Calculated properties

With r2SCAN meta-GGA, we obtain for Ni₂CoAl₃ [Cmmm, no. 65] (constrained to the Ru₂CoAl₃ lattice) a mean NN distance of 2.533 Å and an average Ni-site bond length (14 nearest neighbors) of 2.713 Å. With DFT-LDA, we obtain for C₄H₈N₁₀O₈ [P-1, no. 2] (at 3 GPa) a theoretical direct gap E_g,dir of 2.407 eV. With r2SCAN meta-GGA, we obtain for Pt6In8Si [R-3] a N(E) within ~0.4 eV of E_F of 0.234 states/eV per atom. With GGA-PBEsol, we obtain for BiCsSe₂ [R-3m, no. 166] (constrained to the SmCsSe₂ lattice) a mean NN distance of 3.102 Å and an average Bi-site bond length (6 nearest neighbors) of 2.962 Å. Calculations on NiZn₂O₄ [Imma, no. 74] ((010) biaxial strain, ε = -1.5%) with HSE06 hybrid DFT (remark: doubtful) yield a theoretical direct gap E_g,dir of 0.950 eV. Calculations on NbW3Se5Te3 [P3m1] with DFT-LDA yield a N(E) within ~0.4 eV of E_F of 0.268 states/eV per atom. Calculations on AgGa₄AlSe₈ [P-42m, no. 111] with GGA-PBEsol yield a lowest q = 0 optical phonon frequency ν_opt (minus sign if imaginary) of 40.36 cm-1. Calculations on SrAuGe₃ [I4mm, no. 107] with PET-OMAD-S (machine-learned potential) (remark: without LO-TO splitting) yield a highest-frequency Γ mode without LO–TO splitting of 216 cm-1. With r2SCAN meta-GGA, we obtain for VNb₃Mo₃Al [R3, no. 146] a cell volume per atom of 16 Å³ per atom. With HSE06 hybrid DFT, we obtain for Ti₂N₂Te [P-3m1, no. 164] a theoretical E_g of 0.0 eV. Calculations on RbCuMgS₂ [Cmme, no. 67] with PET-OMAD-S (machine-learned potential) yield an isotropic shear modulus μ (Hill approximation) of 9.01 GPa, a Hill-averaged Young's modulus of 24.07 GPa, a ν_H of 0.336, a longitudinal sound velocity v_l (polycrystalline) of 3.298 km s⁻¹, a transverse sound velocity v_t of the polycrystalline aggregate of 1.641 km s⁻¹ and a Debye temperature from elastic wave velocities of 191.2 K. Calculations on Rb₂InBiBr₆ [Fm-3m, no. 225] (constrained to the Rb₂InBiI₆ lattice) with MGGAC yield a threshold energy for strong absorption (10 per micrometer) of 2.952 eV, a 589 nm reflectivity of 12.07 %, a real part of the complex refractive index at 589 nm of 2.064, an Im(ñ) at 589 nm of 0.001, a real part of the complex refractive index at 193 nm of 0.902 and an Im(ñ) at 193 nm of 0.456.